Computed values

amorphous HfO2 with 6.7 OH per nm², reaction Hf(NMe2)4 → HfC8H24N4(H)* (in which the surface's O-H bond parts, with what it took from the surface in brackets; Hf(NMe2)4 = tetrakis(dimethylamido)hafnium) at a full inhibitor layer of 1,2-ethanedithiol (bound by ethanedithiol + OH* → C2H5S2* + H2O; 3.3 per nm²), less one molecule per cell,, 1.19 nm² cell / r2SCAN+rVV10 (remark: not checked against measurements; from a constrained structure, not a true saddle; one patch of a glass that a learned potential made) / transition-state energy (relative to the separated reactants) -1.23 eV
TiN (100), bare, reaction [C6H6N]* + TiI4 → I* + [C6H6N]TiI3* at a full inhibitor layer of aniline (bound by aniline → C6H6N* + ½ H2; 4.5 per nm²), less one molecule per cell,, 1.78 nm² surface unit cell / r2SCAN+rVV10 (remark: not checked against measurements) / transition-state energy (relative to the separated reactants) 0.01 eV / activation barrier (from the adsorbed state) 0.73 eV